DFT results

Formula	Symmetry	System	Theory	Result
YCu2Er	Fm-3m	-	PBEsol	bulk modulus B 72 GPa
Cd2Zn5S6Se	R3m	-	Stillinger-Weber (force field)	lowest Γ-point phonon frequency excluding acoustic modes (imaginary reported as negative) 32.81 cm^-1
2H-SnS2	P-3m1	+1% biaxial strain in the (0001) plane	MACE-MPA-0+D3(BJ) (machine-learned potential)	strain energy per atom 2.436 meV/atom; direction-averaged in-plane stress σ$_{ip}$ (positive for tension) 1.722 GPa
TiGeSi$_{4}$N$_{8}$	Pm	-	GFN1-xTB (tight binding)	directionally averaged hole effective mass (harmonic mean) 2.141 mₑ